Crystal	Symmetry	Case	Functional	Remark	Result
SnSiO4	P2221, no. 17	-	MACE-MPA-0 (machine-learned potential)	-	frequency of the lowest Γ-point optical mode (negative values denote imaginary frequencies) 21.63 cm⁻¹
InGa5P5Sb	P3m1	on the lattice of InGa5As5Sb	r2SCAN meta-GGA	without LO-TO splitting	maximum zone-center phonon frequency (no LO-TO splitting) 338 cm⁻¹